Ca₃HfZr₂N₆ [#12], (100) facet, 21.1 Å film by vdW-DF3-opt2 -> IP 3.6 eV
BaSrNCl [#160], (112̄0) facet, 7.9 Å film by r²SCAN+D4+SOC -> IP 2.3 eV
CsScMnBr₆ [#149], (112̄0) facet, 6.8 Å film by HISS -> IP 8.1 eV
ordered Cd₀.₅Zn₀.₅S [#33], (010) facet, 11.9 Å film by vdW-DF2 -> IP 6.4 eV